Simulation summary

r²SCAN ΔSCF on HSE06 geometries predicts that a Si atom (bonded to 4 Si at 2.34 to 2.43 Å; 2.3 Å from the defect's centre; 2.0 Å into the Si from the interface) at a Si vacancy (charge -1; spin moment 1 μB; 3.4 Å into the Si from the interface) in a stack of coherently strained Si$_{0.5}$Ge$_{0.5}$ on (001) silicon (remark: atoms' shifts narrowly missed their lab check; one small model of the interface; the mean of any spin-split line; atoms move off their sites; the frozen core made Si's shifts 12% too large in test molecules; includes this model's interface dipole) has a Si 2p core-level shift (CLS) from the mean binding energy inside the Si$_{0.5}$Ge$_{0.5}$ in the absence of the defect of -0.36 eV. RPBE ΔSCF on r²SCAN+rVV10 geometries predicts that a Mo atom (in C5MoO5; bonded to 5 C, and to 2 Ta of the surface) of the adsorbed product of the step Mo(CO)6 → Mo(CO)5* + CO* on bare Ta(110) surface (adsorbate coverage of 0.81 per nm²) (remark: its lab check passed, but had no case like this; its calibration, in a metal, may not carry over; the product may have lower forms; less sure for a transition metal in a compound) has an E$_{B}$(Mo 3d5/2) (E$_{F}$ = 0, calibrated to one experimental line) of 227.85 eV. G0W0@ωB97X-D3(BJ)//ωB97X-D3(BJ) gives gaseous Si(CH2Ph)F3 (name: (benzyl)trifluorosilane) a binding energy of occupied level 13 counted down from the HOMO, degenerate levels counted once of 16.6 eV, a binding energy of occupied level 14 counted down from the HOMO, degenerate levels counted once of 17.2 eV, a binding energy of occupied level 15 counted down from the HOMO, degenerate levels counted once of 17.6 eV, a binding energy of occupied level 16 counted down from the HOMO, degenerate levels counted once of 17.9 eV, a binding energy of occupied level 17 counted down from the HOMO, degenerate levels counted once of 18.1 eV and a binding energy of occupied level 18 counted down from the HOMO, degenerate levels counted once of 19.7 eV. rev-vdW-DF2 gives the reaction acac* → CH3CCHC(CH3)O* + O* on Al/Cu-terminated η2-CuAl(001) (axes b < c < a) (acac: acetylacetonate) (remark: not checked against measurements) an energy change of the surface reaction, each species adsorbed on its own of -0.55 eV.